Computed values

[TM] HfTaS3Se (space group #6): electronic density of states near the Fermi level (within about 0.2 eV) = 0.351 states/eV per atom
[DFT-PBEsol] ScZrSe (space group P4/nmm), (101) surface, 10.4 Å film: electronic density of states near the Fermi level (within about 0.2 eV) = 1.011 states/eV per atom
[r2SCAN+SOC] Y5Au4Al (space group #123): electronic density of states near the Fermi level (within about 0.2 eV) = 0.495 states/eV per atom
[DFT-HSE06] In3SnBi (space group #12), (110)-oriented surface, 8.3 Å film: electronic density of states near the Fermi level (within about 0.2 eV) = 0.308 states/eV per atom
[vdW-DF2] BaAl2Ge2 (space group I4/mmm), (100) surface, 6.4 Å film (remark: doubtful): electronic density of states near the Fermi level (within about 0.2 eV) = 0.431 states/eV per atom
[HSEsol] Co3Pt (space group #139), (100)-oriented surface, 9.0 Å film (remark: doubtful: the cells may be in different spin or electronic states, so their differences needn't come from the stated change): electronic density of states near the Fermi level (within about 0.2 eV) = 0.256 states/eV per atom, degree of spin polarisation around EF = -13.57 %, largest single-site spin moment (m_max) = 2.299 μB
[OFR2] ScGa (space group Cmcm): electronic density of states near the Fermi level (within about 0.2 eV) = 0.807 states/eV per atom, average vF = 3.097 10⁵ m/s
[PBEsol+D3(BJ)] Au2In2Bi (space group #36), (100)-oriented surface, 6.4 Å film (remark: doubtful): electronic density of states near the Fermi level (within about 0.2 eV) = 0.300 states/eV per atom
[DFT-r2SCAN] CoNiAs (space group #62), (010)-oriented surface, 5.2 Å film: electronic density of states near the Fermi level (within about 0.2 eV) = 0.677 states/eV per atom
[DFT-PBEsol] Sc2SbS (space group #62), (100)-oriented surface, 9.9 Å film: electronic density of states near the Fermi level (within about 0.2 eV) = 0.540 states/eV per atom
[BLYP] BaZn2Sb2 (space group #129) (remark: doubtful): electronic density of states near the Fermi level (within about 0.2 eV) = 0.357 states/eV per atom
[DFT (LDA)] Zr2Ag3 (space group #139), (110)-oriented surface, 4.7 Å film: electronic density of states near the Fermi level (within about 0.2 eV) = 0.861 states/eV per atom
[DFT-HSE06] Pd2Ag2Al (space group #139), (110)-oriented surface, 8.2 Å film (remark: doubtful): electronic density of states near the Fermi level (within about 0.2 eV) = 0.213 states/eV per atom
[r2SCAN+rVV10] VCoNi2Si5 (space group #44), (100)-oriented surface, 5.7 Å film: electronic density of states near the Fermi level (within about 0.2 eV) = 0.438 states/eV per atom
[r2SCAN+rVV10] WReS4 (space group #59), 2D sheet, 1 layer: electronic density of states near the Fermi level (within about 0.2 eV) = 0.491 states/eV per atom
[r2SCAN+SOC] Mg2La3In (space group P4/mmm): electronic density of states near the Fermi level (within about 0.2 eV) = 1.139 states/eV per atom
[DFT-r2SCAN] MgYSc (space group #129), (001)-oriented surface, 13.8 Å film: electronic density of states near the Fermi level (within about 0.2 eV) = 1.954 states/eV per atom
[DFT-PBEsol] Ag5Cu, slab model of the (010) surface, about 8 Å thick ({11-20} on the underlying hexagonal axes), with Au for the outermost Ag: electronic density of states near the Fermi level (within about 0.2 eV) = 0.288 states/eV per atom
[DFT-PBEsol] IrCo2Ga (space group #216), (110)-oriented surface, 4.1 Å film: electronic density of states near the Fermi level (within about 0.2 eV) = 1.285 states/eV per atom, largest single-site spin moment (m_max) = 1.921 μB
[DFT-r2SCAN] MgTi4InN2 (space group P-6m2), (11-20) surface, 6.1 Å film: electronic density of states near the Fermi level (within about 0.2 eV) = 0.691 states/eV per atom
[TASK] ScZr4N4 (space group #87): electronic density of states near the Fermi level (within about 0.2 eV) = 0.337 states/eV per atom
[DFT-HSE06] NbIr4Al5 (space group #123): electronic density of states near the Fermi level (within about 0.2 eV) = 0.169 states/eV per atom
[DFT-r2SCAN] Sc4RhCu2Ga (space group #166): electronic density of states near the Fermi level (within about 0.2 eV) = 0.590 states/eV per atom
[DFT-PBEsol] LaY4Au5 (space group P4/mmm), (110) surface, 10.0 Å film (remark: doubtful): electronic density of states near the Fermi level (within about 0.2 eV) = 0.897 states/eV per atom